Simulation summary

DFT (r2SCAN) predicts that a V_Fe^0 center in YNb2Fe2 (space group I4/mmm) (simulation box of 25 atoms) (remark: doubtful) has an average outward relaxation of the first-neighbor shell around the defect of -0.357 Å and a greatest distance moved by any host atom of 1.067 Å. DFT (LDA) predicts that Zr3Rh2PdAlIn2 (space group Amm2) has a density of electronic states g(E) within roughly 0.4 eV on either side of the Fermi level of 0.519 states/eV per atom. DFT-PBEsol predicts that Mg7PbGe4 (space group Imm2) (middle one of the dopant pairs) (remark: doubtful) has a density of electronic states g(E) within roughly 0.4 eV on either side of the Fermi level of 0.298 states/eV per atom. hybrid DFT (HSE06) gives MoRuGe (space group P-6m2) a calculated band gap of 0.00 eV. TPSS gives a V_As^0 center (site 4 of 6) in InAl2As3 (space group P1) (relative to the pure elements, supercell of 24 atoms) (remark: doubtful: it includes the strain energy of another functional's geometry) an E_form of 2.34 eV. HISS+SOC gives SrCuInSe3 (space group P21/m) a calculated minimum direct band gap of 1.496 eV. DFT-PBEsol predicts that the (100) surface of Pt4CuSn (space group C2/m) (8.8 Å film) has a density of electronic states g(E) within roughly 0.2 eV on either side of the Fermi level of 0.747 states/eV per atom. HSE06+D3(BJ) gives a sheet of Sn4SSe7 (space group Cm) (1 layer) (remark: doubtful: it includes the strain energy of another functional's geometry) an enthalpy of formation of -0.33 eV atom⁻¹. DFT-PBEsol predicts that the (1 0 0) facet of CuInTe2 (space group Pmn21) (11.0 Å slab) has an E_surf of 0.33 J/m2. DFT (r2SCAN) predicts that the (1 0 0) facet of Co2NiCu (space group I-4m2) (7.0 Å slab) has a density of electronic states g(E) within roughly 0.2 eV on either side of the Fermi level of 0.743 states/eV per atom, a spin polarization near the Fermi level of -70.60 % and a maximum local spin moment of 1.984 μB. DFT (LDA) predicts that a neutral Al interstitial in VAl12 (space group Im-3) (52-atom cell) has a density of electronic states g(E) within roughly 0.4 eV on either side of the Fermi level of 0.469 states/eV per atom. SG4 predicts that Ag6SiGeTe8 (space group Pm) (remark: doubtful: it includes the strain energy of another functional's geometry) has an enthalpy of formation of 0.02 eV atom⁻¹. hybrid DFT (HSE06) gives a V_C^0 center (next to 6 Cr) in Ti2Cr2C3N (space group R-3m) (simulation box of 32 atoms) a density of electronic states g(E) within roughly 0.4 eV on either side of the Fermi level of 0.220 states/eV per atom, a spin polarization near the Fermi level of 12.34 %, a total spin magnetic moment of the cell of 16.53 μB and a maximum local spin moment of 2.200 μB. hybrid DFT (HSE06) predicts that the (1 1 0) facet of Mg2Zr2Ti (space group I4/mmm) (8.5 Å slab) has a work function of 3.61 eV. hybrid DFT (HSE06) predicts that FrRbSb3 (space group Fmmm) has a calculated maximum bandgap in the neighbourhood of the Fermi energy of 0.483 eV and a calculated ε(lowest unoccupied) − ε(highest occupied) of 0.483 eV. hybrid DFT (HSE06) gives the (010) surface of Bi3AsS3 (space group P21/m) (6.2 Å film) an electron affinity χ of 4.49 eV. DFT-PBEsol gives Ba2Sr3Ca (space group Amm2) a Hill shear modulus of 5.86 GPa, a Young's modulus (Voigt–Reuss–Hill average) of 14.98 GPa, a max. Γ phonon freq. (computed cell) of 106.3 1/cm, an energy of mixing ΔE_mix (reference states: Ba5Ca and Sr5Ca, both in space group P-62m) of 6.313 meV/atom, a Poisson's ratio νH in the Hill approximation of 0.278 and a polycrystalline longitudinal sound velocity of 2.491 km s⁻¹. hybrid DFT (HSE06) gives Ir4Pt4Cu3Ni3 (space group P1) a density of electronic states g(E) within roughly 0.4 eV on either side of the Fermi level of 0.728 states/eV per atom. HSE06+D3(BJ) gives a V_In^0 center in InGa3Se4 (space group Pmm2) (simulation box of 32 atoms) a calculated maximum bandgap in the neighbourhood of the Fermi energy of 1.085 eV and a calculated ε(lowest unoccupied) − ε(highest occupied) of 0.000 eV. SG4 predicts that a (001) film of Zr2ZnC (about 9 Å thick (on the ordered crystal's own axes), with Hg for the outermost Zn) has a work function of 3.86 eV. DFT-PBEsol predicts that a V_Hg^0 center (site 1 of 3) in pinchite (Hg5O4Cl2) (simulation box of 44 atoms) (remark: doubtful: the moment doesn't fit the electron count, so bands are partly filled on this k-mesh) has a total spin magnetic moment of the cell of 0.900 μB and a maximum local spin moment of 0.086 μB. TASK predicts that the (11-20) surface of KScSe2 (space group R-3m) (9.9 Å film) has an ionization potential of 4.44 eV. SCAN gives ZrTiFe4Zn40 (space group F-43m) a density of electronic states g(E) within roughly 0.4 eV on either side of the Fermi level of 0.302 states/eV per atom. hybrid DFT (HSE06) predicts that I substituting for S (next to 4 Zn) in CdZn4S2Se3 (space group Imm2) (1 in 6) (remark: doubtful: it includes the strain energy of another functional's geometry) has an energy of substitution of 2.41 eV.